[PBEsol ΔSCF on r2SCAN+rVV10 geometries] hydroxylated (001) face of monoclinic-phase ZrO2 bearing 7.5 bridging OH groups per square nanometer, surface O atom (bonded to H and 2 Zr, and to Ti of the adsorbate; 0.1 Å above the adsorbate-free surface's top heavy atom) beside the adsorbed product of the step O-H* + Ti(OiPr)4 → O-Ti(OiPr)3* + iPrOH, surface coverage 0.93 nm⁻² (remark: its lab check passed, but had no case like this; the product may have lower forms): BE(O 1s) relative to E_vac of the surface prior to adsorption (single-line experimental calibration) = 536.95 eV, ΔBE(O 1s) vs. the substrate peak = 1.82 eV
[PBEsol ΔSCF on r2SCAN+rVV10 geometries] hydroxylated β-Ga2O3(010) (5.8 terminal OH/nm², 5.8 bridging OH/nm²), O atom (in C5H7O2; bonded to C, and to Ga of the surface; accepting an H bond from O) of reacted acetylacetone (enol) (split into C5H7O2 (on Ga) and H (on O)), surface coverage 0.73 nm⁻² (remark: its lab check passed, but had no case like this; other products may be lower): BE(O 1s) relative to E_vac of the surface prior to adsorption (single-line experimental calibration) = 536.62 eV, ΔBE(O 1s) vs. the substrate peak = 0.85 eV
[LAK ΔSCF on r2SCAN geometries] monoclinic HfO2(010) between W(110) electrodes with 5.6 more O per nm², O atom (bonded to 2 W at 2.08 to 2.23 Å, 1 Hf at 2.17 Å and 1 La at 2.79 Å; bonded to the added La; 1.7 Å into the monoclinic HfO2(010) from the electrode's outer plane) at La on Hf's site (2.7 Å into the monoclinic HfO2(010) from the electrode's outer plane) in a stack (remark: atoms' shifts narrowly missed their lab check; one small model of the interface; includes a wider rearrangement of the stack; atoms move off their sites; the oxide's binding energies are probably too high): O 1s BE (vs. EF, calibrated to one measured line) = 530.24 eV
[r2SCAN ΔSCF on r2SCAN+rVV10 geometries] bare In0.5Ga0.5As(110), O atom (bonded to H and C) of intact adsorbed HCOOH, coverage 0.69 per nm² (remark: its lab check passed, but had no case like this; the alloy is an ordered stand-in; less sure, as electrons probably drifted into a level that the hole pulls down): BE(O 1s) relative to E_vac of the surface prior to adsorption (single-line experimental calibration) = 538.96 eV
[r2SCAN ΔSCF on r2SCAN+rVV10 geometries] hydroxylated (001) face of monoclinic-phase HfO2 bearing 7.6 bridging OH groups per square nanometer, O atom (bonded to 2 H, and to Hf of the surface; donating 2 H bonds to O) of intact adsorbed H2O, surface coverage 0.95 nm⁻² (remark: its lab check passed, but had no case like this): BE(O 1s) relative to E_vac of the surface prior to adsorption (single-line experimental calibration) = 538.94 eV, ΔBE(O 1s) vs. the substrate peak = 3.64 eV, initial-state contribution to the substrate-referenced oxygen 1s binding-energy shift = 1.64 eV, O 1s XPS shift due to final-state effects, measured from the substrate's own peak = 2.00 eV
[PBEsol ΔSCF on r2SCAN+rVV10 geometries] bare Cu2O(111), surface O atom (bonded to 3 Cu, and to Si of the adsorbate; 0.1 Å above the adsorbate-free surface's top heavy atom) beside reacted Si(nPr)Cl3 (split into C3H7Cl2Si (on Cu and O) and Cl (on Cu)), coverage 0.81 per nm² (remark: its lab check passed, but had no case like this; another termination may be more stable; the surface is metastable, as it has a lower form; includes a rearrangement of the slab; other products may be lower): BE(O 1s) relative to E_vac of the surface prior to adsorption (single-line experimental calibration) = 537.25 eV, ΔBE(O 1s) vs. the substrate peak = 1.24 eV
[HSE06 ΔSCF on r2SCAN+rVV10 geometries] bare, unpassivated (110) InP, O atom (bonded to Ru, and to P of the surface; one of 2 alike) of intact adsorbed RuO4, surface coverage 0.68 nm⁻² (remark: its lab check passed, but had no case like this; partly dissociated, with a bond stretched by over 18%; at best metastable, as a reacted form is lower): BE(O 1s) relative to E_vac of the surface prior to adsorption (single-line experimental calibration) = 534.93 eV
[HSE06 ΔSCF on r2SCAN+rVV10 geometries] (0001)-oriented β-Si3N4 with surface concentrations of 6.0 × 10¹⁴ NH2/cm² and 6.0 × 10¹⁴ NH/cm², O atom (in a molecule with no bond to the surface; bonded to H and C; accepting an H bond from N, donating an H bond to N) of intact adsorbed tBuCOOH, surface coverage 0.67 nm⁻² (remark: its lab check passed, but had no case like this): BE(O 1s) relative to E_vac of the surface prior to adsorption (single-line experimental calibration) = 536.61 eV
[HSE06 ΔSCF on r2SCAN+rVV10 geometries] amorphous SiO2 with 4.1 Si-CH3 groups/nm², O atom (bonded to H, and to Si of the surface) of intact adsorbed OH, surface coverage 0.69 nm⁻² (remark: its lab check passed, but had no case like this; one small patch, and a learned potential made the glass; at best metastable, as a reacted form is lower; a bond of the surface opens): BE(O 1s) relative to E_vac of the surface prior to adsorption (single-line experimental calibration) = 537.37 eV, ΔBE(O 1s) vs. the substrate peak = 0.09 eV
[r2SCAN ΔSCF on r2SCAN+rVV10 geometries] amorphous InGaZnO4 with 6.9 OH per nm², surface O atom (bonded to Ga, and to W of the adsorbate; 0.5 Å below the adsorbate-free surface's top heavy atom) beside the adsorbed product of the step O-H* + O-W(NtBu)2(NMe2)* → (O)2W(NtBu)2* + HNMe2 (earlier: W(NtBu)2(NMe2)2 binds at O-H and loses NMe2 as HNMe2), coverage 0.86 per nm² (remark: its lab check passed, but had no case like this; one small patch, and a learned potential made the glass; the surface is metastable, as it has a lower form; the product may have lower forms): BE(O 1s) relative to E_vac of the surface prior to adsorption (single-line experimental calibration) = 535.46 eV, ΔBE(O 1s) vs. the substrate peak = 0.91 eV, initial-state contribution to the substrate-referenced oxygen 1s binding-energy shift = 0.64 eV, O 1s XPS shift due to final-state effects, measured from the substrate's own peak = 0.27 eV
[PBEsol ΔSCF on r2SCAN+rVV10 geometries] bare Mo(110) surface, O atom (in C14H20HfO; bonded to C and Hf) of reacted Hf(MeCp)2Me(OMe) (rearranged), surface coverage 0.65 nm⁻² (remark: its lab check passed, but had no case like this; other products may be lower): O 1s binding energy (referenced to the Fermi level, calibrated to one measured line) = 531.45 eV
[PBEsol ΔSCF on r2SCAN+rVV10 geometries] surface-hydroxylated anatase TiO2(001) (4.7 OH_t/nm²), surface O atom (bonded to O and 3 Ti; 1.8 Å below the adsorbate-free surface's top heavy atom) beside reacted F2 (split into 2 × F (on Ti)), surface coverage 0.78 nm⁻² (remark: its lab check passed, but had no case like this; the real surface's full reconstruction is left out; other products may be lower; less sure, as electrons probably drifted into a level that the hole pulls down): BE(O 1s) relative to E_vac of the surface prior to adsorption (single-line experimental calibration) = 538.51 eV, ΔBE(O 1s) vs. the substrate peak = 2.82 eV
[PBEsol ΔSCF on r2SCAN+rVV10 geometries] hydroxylated wurtzite ZnO(0001), with 5.6 bridging OH per nm², surface O atom (bonded to H and 2 Zn; 0.1 Å above the adsorbate-free surface's top heavy atom; one of 2 alike) beside the adsorbed product of the step O-H* + Sn(tBu)(NMe2)3 → O-Sn(tBu)(NMe2)2* + HNMe2, coverage 0.92 per nm² (remark: its lab check passed, but had no case like this; the slab has an unscreened polarization field; the slab's own field lowers the top's lines by roughly 0.2 eV against the substrate's; the product may have lower forms): BE(O 1s) relative to E_vac of the surface prior to adsorption (single-line experimental calibration) = 534.15 eV, ΔBE(O 1s) vs. the substrate peak = 0.62 eV
[HSE06 ΔSCF on r2SCAN+rVV10 geometries] bare hexagonal La2O3(0001), surface O atom (bonded to 4 La; 1.1 Å below the adsorbate-free surface's top heavy atom) beside reacted SiH2I2 (split into H2ISi (on La and O) and I (on La)), coverage 0.83 per nm² (remark: its lab check passed, but had no case like this; other products may be lower; a little less sure, as it converged slowly): BE(O 1s) relative to E_vac of the surface prior to adsorption (single-line experimental calibration) = 532.80 eV
[r2SCAN ΔSCF on r2SCAN+rVV10 geometries] bare α-Al2O3(0001), surface O atom (bonded to H and 3 Al; 0.1 Å below the adsorbate-free surface's top heavy atom) beside the adsorbed product of the step H2 → H* + H* (H2 dissociates at a bond to H), coverage 0.73 per nm² (remark: the product may have lower forms): BE(O 1s) relative to E_vac of the surface prior to adsorption (single-line experimental calibration) = 537.83 eV, ΔBE(O 1s) vs. the substrate peak = 2.50 eV, initial-state contribution to the substrate-referenced oxygen 1s binding-energy shift = 1.69 eV, O 1s XPS shift due to final-state effects, measured from the substrate's own peak = 0.81 eV
[PBEsol ΔSCF on r2SCAN+rVV10 geometries] bare (001) surface of C54-TiSi2, O atom (bonded to C and Si, and to Ti of the surface; one of 2 alike) of intact adsorbed Si(OEt)4, surface coverage 0.64 nm⁻² (remark: its lab check passed, but had no case like this; the thin slab distorts; the surface is metastable, as it has a lower form): O 1s binding energy (referenced to the Fermi level, calibrated to one measured line) = 531.85 eV
[PBEsol ΔSCF on r2SCAN+rVV10 geometries] bare Cu(111) surface, O atom (bonded to C; O-C 1.17 Å; one of 6 alike) of intact adsorbed Co2(CO)8, surface coverage 1.14 nm⁻² (remark: its lab check passed, but had no case like this; at best metastable, as a reacted form is lower): O 1s binding energy (referenced to the Fermi level, calibrated to one measured line) = 531.64 eV
[RPBE ΔSCF on r2SCAN+rVV10 geometries] bare, unpassivated (100) TiN, O atom (in C4H10O3P; bonded to P, and to Ti of the surface; one of 2 alike) of reacted BuPO3H2 (split into C4H10O3P (on Ti) and H (on Ti)), surface coverage 0.56 nm⁻² (remark: its lab check passed, but had no case like this; other products may be lower): O 1s binding energy (referenced to the Fermi level, calibrated to one measured line) = 531.39 eV
[r2SCAN ΔSCF] o-phase Hf0.5Zr0.5O2 MIM stack with TiN(111) as both electrodes, O atom (bonded to 2 Zr at 1.99 to 2.15 Å and 1 Ti at 2.09 Å; 3.0 Å from the defect's centre; 1.9 Å into the orthorhombic Hf0.5Zr0.5O2 from the electrode's outer plane that the polarization points towards) at interstitial H (1.8 Å into the orthorhombic Hf0.5Zr0.5O2 from the electrode's outer plane that the polarization points towards) in a stack (remark: atoms' shifts narrowly missed their lab check; one small model of the interface; the stack's own moments are left out; the oxide's binding energies are probably too high): O 1s BE (vs. EF, calibrated to one measured line) = 530.58 eV
[PBEsol ΔSCF on r2SCAN+rVV10 geometries] bare θ-TaN(0001), ending in Ta, O atom (in C6MoO6; bonded to C, and to 3 Ta of the surface; one of 2 alike) of reacted Mo(CO)6 (split into C5MoO5 (on Ta) and CO (on Ta)), surface coverage 1.12 nm⁻² (remark: its lab check passed, but had no case like this; the surface is metastable, as it has a lower form; other products may be lower): O 1s binding energy (referenced to the Fermi level, calibrated to one measured line) = 532.72 eV
[r2SCAN ΔSCF on r2SCAN+rVV10 geometries] clean rutile SnO2(110), O atom (in C5HF6O2; bonded to C, and to Sn of the surface; one of 2 alike) of reacted hexafluoroacetylacetone (enol) (split into C5HF6O2 (on Sn) and H (on O)), surface coverage 0.78 nm⁻² (remark: its lab check passed, but had no case like this; other products may be lower): BE(O 1s) relative to E_vac of the surface prior to adsorption (single-line experimental calibration) = 538.24 eV, ΔBE(O 1s) vs. the substrate peak = 1.30 eV, initial-state contribution to the substrate-referenced oxygen 1s binding-energy shift = 0.59 eV, O 1s XPS shift due to final-state effects, measured from the substrate's own peak = 0.71 eV
[r2SCAN ΔSCF on r2SCAN+rVV10 geometries] AlN(10-10) with 1 ML of NH2 on Al and 1 ML of H on N (1 ML = one per top-layer atom of that element), O atom (in C2H3O2, which has no bond to the surface; bonded to C; accepting 3 H bonds from N; one of 2 alike) of reacted acetic acid (split into C2H3O2 (with no bond to the surface) and H (on N)), surface coverage 1.08 nm⁻² (remark: its lab check passed, but had no case like this; other products may be lower): BE(O 1s) relative to E_vac of the surface prior to adsorption (single-line experimental calibration) = 534.93 eV
[PBEsol ΔSCF on r2SCAN+rVV10 geometries] amorphous Ta2O5 with 4.7 OH per nm², O atom (bonded to H and C, and to Ta of the surface) of intact adsorbed EtOH, coverage 0.79 per nm² (remark: its lab check passed, but had no case like this; one small patch, and a learned potential made the glass; the surface is metastable, as it has a lower form): BE(O 1s) relative to E_vac of the surface prior to adsorption (single-line experimental calibration) = 538.39 eV, ΔBE(O 1s) vs. the substrate peak = 3.05 eV
[r2SCAN ΔSCF on r2SCAN+rVV10 geometries] hydroxylated bixbyite In2O3(111) surface with 3.4 bridging OH groups per nm², surface O atom (bonded to In, and to W of the adsorbate; 0.6 Å above the adsorbate-free surface's top heavy atom) beside the adsorbed product of the step O-H* + WF6 → O-WF5* + HF, surface coverage 0.56 nm⁻² (remark: its lab check passed, but had no case like this; the product may have lower forms; less sure, as electrons probably drifted into a level that the hole pulls down): BE(O 1s) relative to E_vac of the surface prior to adsorption (single-line experimental calibration) = 536.28 eV, ΔBE(O 1s) vs. the substrate peak = 2.41 eV, O 1s XPS shift due to final-state effects, measured from the substrate's own peak = 0.49 eV
[HSE06 ΔSCF on r2SCAN+rVV10 geometries] germanium (100) surface (2×1) whose dimers each carry one hydrogen atom and one OH group, with all the groups on the same side of the row, surface O atom (bonded to Ge, and to Zr of the adsorbate; level with the adsorbate-free surface's top heavy atom) beside the adsorbed product of the step O-H* + ZrCp(NMe2)3 → O-Zr(C5H5)(NMe2)2* + HNMe2, surface coverage 0.78 nm⁻² (remark: its lab check passed, but had no case like this; the product may have lower forms): BE(O 1s) relative to E_vac of the surface prior to adsorption (single-line experimental calibration) = 534.61 eV
[HSE06 ΔSCF on r2SCAN+rVV10 geometries] a-Si2N2O whose surface holds 1.7 NH2, 3.4 OH and 3.4 NH per nm², O atom (in HO2; bonded to H and O; accepting an H bond from O, donating an H bond to N) of the adsorbed product of the step NH2* + H2O2 → OOH* + NH3, surface coverage 0.85 nm⁻² (remark: its lab check passed, but had no case like this; one small patch, and a learned potential made the glass; the surface is metastable, as it has a lower form; the product may have lower forms; less sure, as electrons probably drifted into a level that the hole pulls down): BE(O 1s) relative to E_vac of the surface prior to adsorption (single-line experimental calibration) = 538.74 eV, ΔBE(O 1s) vs. the substrate peak = 2.42 eV
[r2SCAN ΔSCF on r2SCAN+rVV10 geometries] GaN(10-10) with 1 ML of OH on Ga and 1 ML of H on N (1 ML = one per top-layer atom of that element), surface O atom (bonded to Ga, and to Hf of the adsorbate; accepting an H bond from N; 0.1 Å below the adsorbate-free surface's top heavy atom) beside reacted Hf(NMe2)4 (split into C6H18HfN3 (on O) and C2H7N (with H from the slab, with no bond to the surface)), surface coverage 1.01 nm⁻² (remark: its lab check passed, but had no case like this; other products may be lower): BE(O 1s) relative to E_vac of the surface prior to adsorption (single-line experimental calibration) = 534.14 eV
[r2SCAN ΔSCF on r2SCAN+rVV10 geometries] silicon (100) surface (2×1) whose dimers each carry one hydrogen atom and one OH group, with all the groups on the same side of the row, surface O atom (bonded to H, and to Si of the adsorbate; donating an H bond to O; 1.4 Å above the adsorbate-free surface's top heavy atom) beside reacted SiF2 (turned into F2HOSi (with OH from the slab, on Si)), surface coverage 0.85 nm⁻² (remark: its lab check passed, but had no case like this; the surface is metastable, as it has a lower form; other products may be lower): BE(O 1s) relative to E_vac of the surface prior to adsorption (single-line experimental calibration) = 536.74 eV
[PBEsol ΔSCF on r2SCAN+rVV10 geometries] bare Ru(0001) surface, O atom (bonded to C and Hf, and to Ru of the surface; one of 3 alike) of intact adsorbed Hf(OEt)4, surface coverage 0.63 nm⁻² (remark: its lab check passed, but had no case like this): O 1s binding energy (referenced to the Fermi level, calibrated to one measured line) = 531.13 eV